At the DFT-r2SCAN level, extra Zn atom at an interstitial site near the amorphous HfO2/amorphous In3GaZn2O8 interface (0.2 Å into the amorphous HfO2 from interface 2, bonded to 4 O at charge +2, Fermi level at the VBM of amorphous In3GaZn2O8, against hcp Zn) (remark: one site in one model; not checked against measurements) shows a defect formation energy in charge state +2 of -2.84 eV.
At the DFT-r2SCAN level, an O atom (bonded to 3 Ga; 2.85 Å from the defect) at an O vacancy (charge +2; the missing O was bonded to 2 In and 2 Ga; nearest metals Ga at 2.1 Å, In at 2.3 Å, Ga at 2.4 Å, In at 2.7 Å and Ga at 3.3 Å) in amorphous In-Ga-Zn-O (In:Ga:Zn = 2:3:1) (remark: not checked against measurements; a learned potential made the glass; without the cell's charged background, about 0.2 eV higher per unit of positive charge; with the core hole its sign may differ) shows an initial-state O 1s core-level binding energy shift relative to the O average in the defect-free film of 0.05 eV and an O 1s binding energy shift in the initial-state approximation, relative to the same atom without the defect of 0.36 eV.
At the rev-vdW-DF2 level, SiHF* → SiF* + H* on Ir(100) (remark: not checked against measurements) shows a ΔE_rxn (species adsorbed separately) of -1.63 eV.
At the DFT-PBEsol level, an ordered alloy with P substituting for 1 of 16 Mo atoms in Mo (Im-3m) (charge-neutral Mo15P cell with Pm-3m symmetry, uniaxial tensile loading along [100], all other stress components relaxed to zero) shows a true stress in tension at 1% strain of 3.13 GPa, a true stress in tension at 2.5% strain of 7.39 GPa, a true stress in tension at 5% strain of 13.5 GPa, a true stress in tension at 7.5% strain of 18.6 GPa, a true stress in tension at 10% strain of 22.4 GPa and a true stress in tension at 11.2% strain of 23.5 GPa.
According to HSE06//r2SCAN+rVV10, the (11-20) face of 4H-SiC, initially bare, after uptake of 7.5 O per square nanometre (in-plane supercell area: 1.07 nm2) (remark: a rebuilt layer, which a real surface needn't reach; r2SCAN+rVV10 missed its lab check on level shifts) has a modification-induced vacuum level shift, measured against the potential deep inside the slab of 0.59 eV.
According to optB88-vdW on rev-vdW-DF2 geometries, an ordered monolayer of the sulfonic acid C18H38O3S (R-SO3H → RSO3* + ½ H2, R = octadecyl) on clean Rh(111) (4.02 molecules/nm², 1 per cell) (remark: not checked against measurements; noisy by about 0.05 eV) has a work function of the unfunctionalized surface of 5.45 eV.
According to DFT-PBEsol, the band of the scissor of SiH2 bonded to Cl and Ge (one mode per cell) at the reacting site after the step SiH3Cl(g) → SiH2Cl* + H* (at the two atoms of one dimer (bare Si and bare Ge)) on (2×1) reconstruction of clean Si(001) (slab model with a cell area of 2.4 nm²) (remark: the product may have lower forms) has a ν̃_harm of 878 1/cm.
At the DD-PBE0 on HSE06 geometries level, the P_{Si}–Hf_{Si} complex in α-quartz SiO2 (charge 0, spin 1/2, about C1 symmetry, nucleus: Si with 4 O at 1.61 to 1.62 Å, 3.04 Å from the atom with the most spin) (remark: this charge is never the stable one) shows an integrated spin magnetization in the atom's Voronoi volume of 0.012 electrons.
According to LAK ΔSCF on r2SCAN geometries, a hydroxyl's O at interstitial H (charge +1) in amorphous Ga2O3 (remark: a learned potential made the glass; without the cell's charged background, about 0.2 eV higher per unit of positive charge; some sites include a lasting rearrangement of the glass) has an O 1s BE shift vs. the defect-free film's O mean (average of 31 sites) of 1.51 eV, an O 1s binding energy minus its mean over O atoms in the defect-free film, lowest of 31 sites of 0.84 eV, a maximum ΔEB(O 1s) over 31 sites, referenced to the mean for O in the defect-free film of 2.08 eV, an average O 1s chemical shift for oxygen bonded to 2 Ga (26 sites, relative to the mean oxygen binding energy in the defect-free film) of 1.51 eV and an average O 1s chemical shift for oxygen bonded to 3 Ga (5 sites, relative to the mean oxygen binding energy in the defect-free film) of 1.48 eV.
At the HSE06 on r2SCAN+rVV10 geometries level, the noncentrosymmetric orthorhombic Pca2₁ polymorph of ZrO2 (-3% biaxially strained (101) film, homogeneous polarization reversal along the T-phase path) shows a computed band gap (at the transition state) of 5.76 eV.
At the r2SCAN+rVV10 level, the reaction Cl* + H* → HCl(g) (recombinative desorption) at a threefold atom at the trench's edge and the dimer atom that it bears (In-Cl and As-H) on β2 phase of the otherwise clean InAs(001)-(2×4) surface (2.96 nm² simulation cell) (remark: this method missed its lab check on barriers) shows a ΔE‡ of 1.08 eV, a reverse barrier from the adsorbed products of 0.11 eV and an effective energy barrier including the desorption step (largest climb from any state to any later state) of 1.29 eV.
At the r2SCAN on HSE06 geometries level, a Te_{O} center in wurtzite ZnO (charge +1, spin 1/2, about C1 symmetry, nucleus: Te with 4 Zn at 2.51 to 2.64 Å, part of the defect and with the most spin) shows an integrated spin magnetization in the atom's Voronoi volume of 0.460 electrons.
At the HSE06 + one-dimensional multiphonon theory level, the V_{O}–N_{O} complex in m-HfO2 (first O site 4-coordinate by Hf, mean 2.20 Å, second O site 3-coordinate by Hf, mean 2.08 Å, spin-only moments 1 μB (charge +2) and 0 μB (charge +1), charge +2 in a higher-lying local minimum) (remark: one charge is never the lowest (negative U); the host also self-traps holes; such values missed their lab check badly, and real capture can be far faster) shows a direct multiphonon-emission cross section for valence-band hole capture at 300 K, q = +1 of 6.6e-18 cm², a direct multiphonon-emission cross section for valence-band hole capture at 150 K, q = +1 of 8.9e-19 cm², a direct multiphonon-emission cross section for valence-band hole capture at 450 K, q = +1 of 1.6e-17 cm², a nonradiative hole capture coefficient at 300 K, direct multiphonon emission, for a centre initially in charge state +1 of 4.3e-11 cm³/s and an Ea(σp) near 300 K, q = +1 before capture of 0.06 eV.
According to DLPNO-CCSD(T)/CBS//B3LYP-D4 plus ωB97M-V/SMD solvation, OH⁻-mediated Si–N bond breaking in the SiF3-NHSiH3 cluster model of silicon nitride in water (2 extra explicit H2O, [etchant] = 1 M, associative pathway) (remark: this method missed its lab check; ωB97M-V's Si-N barriers are far below those from measured etch rates) has an overall free-energy barrier ΔG‡ (25 °C, largest climb from the reactants or any earlier minimum) of 64.4 kJ mol⁻¹ and a log10 of the Eyring rate constant per bond (s⁻¹) at 25 °C and 1 M etchant of 1.5.
At the r2SCAN with semicore states level, an O atom (bonded to 3 Ga at 1.84 to 1.93 Å) in gallium zinc oxide (amorphous, 2 Ga per 1 Zn) (sample 8, generated by quenching, no defect introduced) (remark: such values missed their lab check; a learned potential made the glass) shows a C_Q(¹⁷O) of 5.14 MHz.
At the r2SCAN+rVV10 level, cation-deficient wurtzite Zn0.67Mg0.33O with 4.17% of cation sites vacant to compensate Si on 4.17% of cation sites (zero external stress, single Zn28Mg16Si2O48 SQS cell, concerted ferroelectric switching via layered hexagonal geometry) (remark: this method missed its lab check; real films switch at far lower fields) shows a forward-switching intrinsic Ec, from the steepest gradient of the energy–polarization path of 11.8 MV/cm and a backward intrinsic coercive field (maximum-slope estimate from the switching path) of 10.3 MV/cm.